Computed values

Calculations on vacancy-assisted diffusion of substitutional Mo on Co sites in fluorite-type CoSi2 (space group Fm-3m, cubic) (path: the lowest for long-range travel) with DFT-r2SCAN (remark: not checked against measurements) yield a migration barrier of 2.60 eV, a migration volume (positive if pressure raises the barrier) of 6.0 Å³, a slope of the migration barrier with tensile biaxial strain in the (001) plane (minimum over orientations) of -177 meV/%, a slope of the migration barrier with tensile biaxial strain in the (001) plane (maximum over orientations) of 105 meV/%, a slope of the migration barrier with tensile strain under uniaxial stress along [100] (minimum over orientations) of -120 meV/% and a slope of the migration barrier with tensile strain under uniaxial stress along [100] (maximum over orientations) of 55 meV/%.

Calculations on Al migration by the interstitial mechanism in HfZrO4 (space group Pc) (an ordered alloy, path: the lowest for long-range travel along one line, charge +3) with DFT-HSE06 (remark: not checked against measurements) yield a migration barrier of 2.45 eV.

Calculations on a single calcium adatom on the calcium-terminated (110) face of CrB-structured CaSi (ideal cut, lowest-energy termination) with DFT-PBEsol (remark: the same calculation in r2SCAN missed its lab check on pure metals' adatoms; this ideal face wouldn't be stable in equilibrium) yield a migration barrier (along [001]) of 0.76 eV, an activation energy of diffusion, formation plus migration (along [001], stoichiometric crystal at 300 °C) of 0.93 eV, a migration barrier (across [001]) of 0.82 eV and an activation energy of diffusion, formation plus migration (across [001], stoichiometric crystal at 300 °C) of 0.98 eV.

With DFT-HSE06, we obtain for migration of the Ni interstitial in 2H-AlN (path: the lowest for long-range travel within one plane, charge +2) (remark: not checked against measurements) a migration barrier of 1.99 eV and a migration volume (positive if pressure raises the barrier) of 5.5 Å³.

Calculations on diffusion of the interstitial N along the Σ5 (310)[001] symmetric tilt grain boundary in CsCl-type IrAl with DFT-PBEsol (remark: not checked against measurements) yield a migration barrier (along [001]) of 0.44 eV, a migration barrier (along [1-30]) of 2.89 eV, a migration barrier in the easiest direction minus the bulk's of -0.05 eV and a migration barrier in the easiest direction minus the bulk's, plus the segregation energy of -2.77 eV.

With DFT-HSE06, we obtain for diffusion of the interstitial H along the Σ13 (510)[001] symmetric tilt grain boundary in diamond-cubic Si (charge 0) (remark: not checked against measurements) a migration barrier (along [001]) of 0.67 eV, a migration barrier (along [1-50]) of 0.63 eV, a migration barrier in the easiest direction minus the bulk's of 0.24 eV and a migration barrier in the easiest direction minus the bulk's, plus the segregation energy of -0.53 eV.

With PBEsol on r2SCAN geometries, we obtain for Ag migration by the interstitial mechanism in MoN (space group Pnma) (axes b < c < a) (remark: not checked against measurements; the perfect host can distort, which makes this less sure) a migration barrier (along [010]) of 3.05 eV, a migration barrier (within the (001) plane) of 3.75 eV, a migration barrier (in all three dimensions) of 3.66 eV, a solution energy at the highest saddle (against bulk Ag) of 12.46 eV, an energy of the true interstitial above the lowest form, where it takes a host atom's site of 2.05 eV and a migration barrier as a true interstitial, never resting on a host atom's site of 1.70 eV.

Calculations on an adsorbed Ru atom on Si-terminated RuSi(210) (CsCl type) (ideal cut, lowest-energy termination) with DFT-r2SCAN (remark: this method missed its lab check on pure metals' adatoms; a lower path may exist; uses lower magnetic states in which it wasn't relaxed; this ideal face wouldn't be stable in equilibrium) yield a migration barrier (across [001]) of 3.35 eV and an activation energy of diffusion, formation plus migration (across [001], stoichiometric crystal at 300 °C) of 4.47 eV.

Calculations on diffusion of the interstitial C in bulk CsCl-type RuAl with DFT-r2SCAN (remark: not checked against measurements) yield a migration barrier of 1.72 eV.

Calculations on migration of the Sn interstitial in N1 Ta2 (space group P-31m, trigonal) with optB86b-vdW on r2SCAN geometries (remark: not checked against measurements) yield a migration barrier (within the (001) plane) of 1.34 eV, a migration barrier (in all three dimensions) of 2.81 eV and a solution energy at the highest saddle (against bulk Sn) of 10.18 eV.

With DFT-r2SCAN, we obtain for migration of the B interstitial in alpha-Ti (space group P63/mmc, hexagonal) (path: the lowest for long-range travel within one plane) a migration barrier of 1.24 eV.

Calculations on an adsorbed silicon atom on the Si-terminated surface of (021)-oriented C49 HfSi2 (ideal cut) with DFT-PBEsol (remark: the same calculation in r2SCAN missed its lab check on pure metals' adatoms; another, rearranged cut of this plane is lower; this ideal face wouldn't be stable in equilibrium) yield a migration barrier (along [100]) of 0.19 eV and a migration barrier counted from the lowest metastable state on its path (along [100]) of 0.09 eV.

With PBEsol on r2SCAN geometries, we obtain for Cu diffusion by exchange with a vacancy in C1 Ta1 (space group Fm-3m, cubic) (on C's site, paired with a vacancy of C) (remark: not checked against measurements; activation energies built on it missed their lab check) a migration barrier (in all three dimensions) of 2.88 eV and a top of the highest hop in which the guest moves (above the lowest guest-vacancy pair) of 2.76 eV.

Calculations on Si migration by the vacancy mechanism in Ta (space group Im-3m) (on Ta's site, paired with a vacancy of Ta) with PBEsol on r2SCAN geometries (remark: not checked against measurements) yield a migration barrier (in all three dimensions) of 0.90 eV, a top of the highest hop in which the guest moves (above the lowest guest-vacancy pair) of 0.71 eV and a solute-vacancy binding energy (positive if they attract) of 0.56 eV.

With DFT-r2SCAN, we obtain for B migration by the interstitial mechanism in zinc-blende InP (space group F-43m) (path: the lowest for long-range travel, charge +1) a migration barrier of 0.76 eV.

Calculations on migration of the Co interstitial in Nb (space group Im-3m, cubic) with RPBE on r2SCAN geometries (remark: not checked against measurements; activation energies built on it missed their lab check) yield a migration barrier (in all three dimensions) of 0.05 eV.

With DFT-PBEsol, we obtain for a surface vacancy in fcc Ir(110) (in a larger cell of 160 sites, ideal cut) (remark: the same calculation in r2SCAN missed its lab check on pure metals' adatoms) a migration barrier (along [-110]) of 1.66 eV and a migration barrier (across [-110]) of 1.66 eV.

With optB86b-vdW on r2SCAN geometries, we obtain for migration of the Pt interstitial in N1 Ti1 (space group Fm-3m, cubic) (remark: not checked against measurements) a migration barrier (in all three dimensions) of 0.68 eV, a solution energy at the highest saddle (against bulk Pt) of 11.49 eV, an energy of the true interstitial above the lowest form, where it takes a host atom's site of 0.39 eV and a migration barrier as a true interstitial, never resting on a host atom's site of 0.29 eV.

Calculations on vacancy-assisted diffusion of substitutional Mg on Ga sites in wurtzite GaN (path: the lowest for long-range travel within one plane, charge -4) with DFT-r2SCAN (remark: the pair may not be bound; not checked against measurements) yield a migration barrier of 2.20 eV.

With DFT-PBEsol, we obtain for migration of the Au interstitial in beta-Ga2O3 (path: the lowest for long-range travel along one line, charge +1) (remark: not checked against measurements) a migration barrier of 0.68 eV, a migration volume (positive if pressure raises the barrier) of 0.4 Å³, a slope of the migration barrier with tensile biaxial strain in the (001) plane of 14 meV/% and a slope of the migration barrier with tensile strain under uniaxial stress along [100] of -19 meV/%.

Calculations on Ru diffusion by exchange with a vacancy in Si2 W1 (space group I4/mmm, tetragonal) (on W's site, paired with a vacancy of W) with DFT-r2SCAN (remark: not checked against measurements; an upper bound; activation energies built on it missed their lab check) yield a migration barrier (within the (001) plane) of 6.97 eV, a upper bound on the migration barrier (in all three dimensions) of 8.69 eV and a top of the highest hop in which the guest moves (above the lowest guest-vacancy pair) of 5.11 eV.

With DFT-PBEsol, we obtain for the Si adatom on Pd/Si-terminated Fe2P-type Pd2Si(0001) (ideal cut, lowest-energy termination) (remark: the same calculation in r2SCAN missed its lab check on pure metals' adatoms; the crystal distorts easily, so it may depend on the cell) a migration barrier of 1.02 eV and an activation energy of diffusion, formation plus migration (stoichiometric crystal at 300 °C) of 1.80 eV.

Calculations on Ni diffusion by exchange with a vacancy in Ru (space group P63/mmc, hexagonal) (on Ru's site, paired with a vacancy of Ru) with optB86b-vdW on r2SCAN geometries (remark: not checked against measurements) yield a migration barrier (in all three dimensions) of 2.02 eV, a top of the highest hop in which the guest moves (above the lowest guest-vacancy pair) of 1.68 eV and a solute-vacancy binding energy (positive if they attract) of 0.14 eV.

With DFT-PBEsol, we obtain for an Al interstitial in Al3 Zr1 (space group I4/mmm, tetragonal) (D023 structure) (remark: the same calculation in r2SCAN missed its lab check on diffusion in compounds) a migration barrier (in the basal plane) of 0.71 eV and an activation energy of diffusion, formation plus migration (in the basal plane, stoichiometric crystal at 300 °C) of 3.07 eV.